## PdNiF6 [R-3], +0.75% shear strain between [0001] and [11-20]
r2SCAN+rVV10 results
net spin moment: 0.25 μB per atom
experiment: unstrained PdNiF6 (LiSbF6 type, R-3): saturation moment per atom = 0.177 μB (4.2 K, magnetization vs 1/H)